At the r2SCAN level, neutral nitrogen in an interstitial position in RuPt (space group P-6m2, #187) (Pt-rich limit, 36-atom supercell) (remark: doubtful) shows an E_f of 0.96 eV.